When a Zn atom (bonded to 4 O at 1.94 to 2.03 Å) in a-Ga-Zn-O (cation ratio Ga:Zn = 1:2) (defect-free, quenched sample 4) is calculated with LAK on r²SCAN geometries (remark: such values missed their lab check; a learned potential made the glass; the sign means little, as η is near 1), the C_Q (e²qQ/h) of ⁶⁷Zn is 15.9 MHz.
When a Zn atom (bonded to 4 O at 1.89 to 2.00 Å) in amorphous In-Zn oxide (In:Zn = 2:1) (defect-free, quenched sample 7) is calculated with r²SCAN with semicore states (remark: such values missed their lab check; a learned potential made the glass), the C_Q (e²qQ/h) of ⁶⁷Zn is 21.6 MHz.
When a Zn atom (bonded to 4 O; 2.81 Å from the defect) at an O vacancy holding two H (charge 0; as two H on metals; the missing O was bonded to 1 Ga and 3 Zn; nearest metals Ga at 1.6 Å, Zn at 2.1 Å, Zn at 2.2 Å, Zn at 2.7 Å and Zn at 3.4 Å) in amorphous In-Ga-Zn oxide (In:Ga:Zn = 1:3:6) is calculated with HSE06 on r²SCAN geometries (remark: such values missed their lab check; a learned potential made the glass), the C_Q (e²qQ/h) of ⁶⁷Zn is 10.9 MHz.
When a Zn atom (bonded to 4 O; 3.02 Å from the defect) at an O vacancy holding two H (charge 0; as two H on metals; the missing O was bonded to 2 Ga and 2 Zn; nearest metals Zn at 1.7 Å, Ga at 2.0 Å, Ga at 2.2 Å, Zn at 2.4 Å and Zn at 3.5 Å) in a-Ga-Zn-O (cation ratio Ga:Zn = 2:1) is calculated with HSE06 on r²SCAN geometries (remark: such values missed their lab check; a learned potential made the glass), the C_Q (e²qQ/h) of ⁶⁷Zn is 32.1 MHz.
We ran HSE06 on r²SCAN geometries on a Zn atom (bonded to 4 O; 3.90 Å from the defect) at interstitial H (charge -1; as H on metal; nearest metals Zn at 1.6 Å, Zn at 1.7 Å, Ga at 3.2 Å, Ga at 3.2 Å and Ga at 3.5 Å) in a-Ga-Zn-O (cation ratio Ga:Zn = 1:1) (remark: such values missed their lab check; a learned potential made the glass; usually not the lowest form at this charge; includes a lasting rearrangement of the glass) and found that its C_Q (e²qQ/h) of ⁶⁷Zn is 25.3 MHz.
We ran r²SCAN with semicore states on a Zn atom (bonded to 4 O at 1.90 to 2.06 Å) (the 3rd highest in coupling of 3 such) in a-In-Zn-O (cation ratio In:Zn = 1:1) (defect-free, quenched sample 6) (remark: such values missed their lab check; a learned potential made the glass) and found that its C_Q (e²qQ/h) of ⁶⁷Zn is 24.2 MHz.
When a Zn atom (with a share of the trapped electrons; neighbours O at 1.97, 2.04 and 2.16 Å; nearest metal In at 2.61 Å; 3.68 Å from the defect) at an O vacancy holding one H (charge -1; as H on metal; the missing O was bonded to 2 In and 2 Zn; nearest metals Zn at 1.8 Å, In at 2.3 Å, In at 2.4 Å, Zn at 2.7 Å and Zn at 3.6 Å) in amorphous In-Zn oxide (In:Zn = 1:5) is calculated with LAK on r²SCAN geometries (remark: such values missed their lab check; a learned potential made the glass; it may ionize in a larger cell; metals trap two of the electrons, and in HSE06 such forms are almost never as stable as charge +1; the sign means little, as η is near 1), the C_Q (e²qQ/h) of ⁶⁷Zn is 12.3 MHz and the quadrupolar asymmetry is 0.98.
We ran r²SCAN on a Zn atom (bonded to 4 O; 3.13 Å from the defect) at an O vacancy holding two H (charge 0; as two H on metals; the missing O was bonded to 1 In and 3 Zn; nearest metals Zn at 1.9 Å, Zn at 2.0 Å, In at 2.1 Å, Zn at 2.7 Å and Zn at 2.9 Å) in a-In-Zn-O (cation ratio In:Zn = 1:2) (remark: such values missed their lab check; a learned potential made the glass) and found that its C_Q (e²qQ/h) of ⁶⁷Zn is 13.9 MHz and its quadrupolar asymmetry is 0.58.
We ran r²SCAN with semicore states on a Zn atom (bonded to 4 O at 1.91 to 2.02 Å) in a-In-Zn-O (cation ratio In:Zn = 1:3) (defect-free, quenched sample 7) (remark: such values missed their lab check; a learned potential made the glass) and found that its C_Q (e²qQ/h) of ⁶⁷Zn is -15.4 MHz.
When a Zn atom (bonded to 4 O; 3.73 Å from the defect) (the higher in coupling of 2 such) at interstitial H (charge -1; as H on metal; nearest metals Ga at 1.6 Å, In at 1.9 Å, Zn at 2.7 Å, Zn at 3.0 Å and Ga at 3.2 Å) in a-In–Ga–Zn–O with cation ratio In:Ga:Zn = 2:1:3 is calculated with LAK on r²SCAN geometries (remark: such values missed their lab check; a learned potential made the glass; usually not the lowest form at this charge), the C_Q (e²qQ/h) of ⁶⁷Zn is 24.0 MHz.
We ran LAK on r²SCAN geometries on a Zn atom (bonded to 4 O; 2.99 Å from the defect) at an O vacancy with one H 4.0 Å away (charge -1; as H on metal; the missing O was bonded to 2 In and 1 Ga; the metals nearest to the vacant site are Zn at 1.7 Å, In at 2.0 Å, In at 2.5 Å, Zn at 3.0 Å and Ga at 3.5 Å) in amorphous InGaZnO4 (cooled at 270 K/ps) (remark: such values missed their lab check; a learned potential made the glass; it may ionize in a larger cell; metals trap two of the electrons, and in HSE06 such forms are almost never as stable as charge +1) and found that its C_Q (e²qQ/h) of ⁶⁷Zn is 23.7 MHz.